{"compound": "GeO8Si2W", "space_group": "#12", "method": "PBE", "formation energy [eV atom⁻¹]": -2.0}
{"compound": "Hf5N6Zr", "space_group": "#10", "system": "-1% isotropic strain within the (001) plane", "method": "r2SCAN", "distance from zirconium to the furthest atom in its first coordination sphere [Å]": 2.299, "ε_⊥ (normal to the (001) plane) [%]": 0.848}
{"compound": "Ba2O6ScTa", "space_group": "#123", "method": "MACE-MPA-0 (machine-learned potential)", "bulk modulus K [GPa]": 147}
{"compound": "zinc-blende cadmium(II) telluride", "method": "PBE", "G_VRH [GPa]": 13.16, "Young's modulus (Voigt–Reuss–Hill average) [GPa]": 35.16, "E − E_WZ [meV per atom]": -2.04, "Poisson's ratio (Voigt–Reuss–Hill average)": 0.336, "v_L (polycrystal) [km s⁻¹]": 3.128, "S-wave velocity of the polycrystalline material [km s⁻¹]": 1.554, "experimental value": "shear modulus 14.2 GPa, Young's modulus 36.52 GPa (cubic), Poisson's ratio 0.41 (zincblende), longitudinal speed of sound 3.4 km/s (zincblende, 300 K), transverse speed of sound 1.7 km/s (zincblende, 300 K)"}